Task: estimate the transition-state theory on optB88-vdW//r2SCAN+rVV10 result for the reaction HfCl4 → HfCl3* + Cl* at a full inhibitor layer of butanethiol (bound by BuSH → C4H9S* + ½ H2; 5.3 per nm²) on W(110), with half a layer of O in threefold hollows (2×1) (1.70 nm² cell, gas at 10 Pa) (remark: not checked against measurements; from a constrained structure, not a true saddle; the final products' energy is unknown; with estimated vibrations).
Answer: log10 of the net rate per site in s⁻¹ at 150 °C, ignoring competing reactions -53.5, log10 of the net rate per site in s⁻¹ at 250 °C, ignoring competing reactions -43.4 and log10 of the net rate per site in s⁻¹ at 350 °C, ignoring competing reactions -36.4